Formula, Symmetry, System, Method, E_strain [meV per atom], Axial stress under uniaxial loading (tensile positive) [GPa]
Pb4Mg3S7, "R-3m, rhombohedral", "ε_[0001] = +1.5%, uniaxial", PET-MAD-S 1.6 (machine-learned potential), 1.395, 1.341